Calculated properties

1. bare (001) surface of monoclinic HfO₂, N atom (in C6H16NSi; bonded to 2 C and Si) of reacted SiH3(NiPr2) (split into C6H16NSi (on Hf and O) and H (on Hf)), at a coverage of 0.95/nm²: r2SCAN ΔSCF on r2SCAN+rVV10 geometries (remark: not checked against measurements; the surface is metastable, as it has a lower form; other products may be lower) core-level N 1s binding-energy shift (relative to N bonded to 2 C and Si in gaseous SiH3(NiPr2)) 0.15 eV, initial-state part of the N 1s shift (relative to N bonded to 2 C and Si in gaseous SiH3(NiPr2)) 1.21 eV, final-state (screening) part of the N 1s shift (relative to N bonded to 2 C and Si in gaseous SiH3(NiPr2)) -1.06 eV
2. cubic AlRh in Pm-3m, vacancy-assisted manganese migration, Al-site substitutional–vacancy pair, vacancy also on the Al site: DFT (r2SCAN) (remark: not checked against measurements; activation energies built on it missed their lab check) migration barrier (in all three dimensions) 2.60 eV, top of the highest hop in which the guest moves (above the lowest guest-vacancy pair) 2.60 eV
3. Ni at the Σ7 (321)[-111] symmetric tilt grain boundary in bcc Mo, one solute atom per 0.93 nm²: DFT (PBEsol) (remark: only its sign in r2SCAN was checked against measurements) Rice-Wang change in the work of separation per solute atom (negative if embrittling) (solute at its most stable site on either fracture surface) 0.08 eV
4. Ga-Zn-O in the amorphous phase (Ga:Zn at. ratio 1:1), Zn atom (neighbours O at 1.91, 1.94, 1.98 and 2.14 Å; nearest metal Ga at 2.76 Å; 2.2 Å from the defect) at interstitial H (charge +1; as a hydroxyl; nearest metals Zn at 2.2 Å, Zn at 2.5 Å, Ga at 2.7 Å, Zn at 2.7 Å and Ga at 2.8 Å): DFT (r2SCAN) (remark: such values missed their lab check; a learned potential made the glass; includes a lasting rearrangement of the glass) quadrupole coupling C_Q of ⁶⁷Zn 26.8 MHz, field-gradient asymmetry η 0.83